Calculations on the (100) surface plane of LaSnSe (lanthanum tin selenide) [P4/nmm, #129] (film thickness 12.5 Å) with HSE12 yield a density of states within about 0.2 eV of the Fermi level of 0.343 states/eV per atom.
With rev-vdW-DF2, we obtain for a two-dimensional crystal of TiMnSe4 (titanium manganese selenide) [C2/m, #12] (2-layer) a density of states within about 0.2 eV of the Fermi level of 0.375 states/eV per atom, a spin polarisation near the Fermi level of -34.90 % and a largest spin moment on one atom of 2.639 μB.
With DFT (PBEsol), we obtain for a (0001) film of Ca (about 13 Å thick, with La for the outermost Ca) a density of states within about 0.2 eV of the Fermi level of 2.478 states/eV per atom.
Calculations on AuAsTe [Cm, #8] with HSE03+SOC yield a density of states within about 0.2 eV of the Fermi level of 0.262 states/eV per atom and a mean Fermi velocity of 7.222 10⁵ m/s.
Calculations on the ordered Hf0.5Zr0.5Sb0.5As0.5(11-20) surface [P-3m1, #164] (film thickness 5.8 Å) with HSE06 hybrid DFT yield a density of states within about 0.2 eV of the Fermi level of 0.344 states/eV per atom.
Calculations on the (001) surface plane of MgRh2Si (magnesium rhodium silicide) [Cmcm, #63] (film thickness 14.0 Å) with HISS yield a density of states within about 0.2 eV of the Fermi level of 0.317 states/eV per atom.
With GAM, we obtain for the rock salt cerium monoxide(001) surface (film thickness 7.4 Å) a density of states within about 0.2 eV of the Fermi level of 6.059 states/eV per atom.
With r2SCAN meta-GGA, we obtain for the (100) surface plane of Y2Sb (yttrium antimonide) [P4/nmm, #129] (film thickness 6.6 Å) a density of states within about 0.2 eV of the Fermi level of 1.087 states/eV per atom.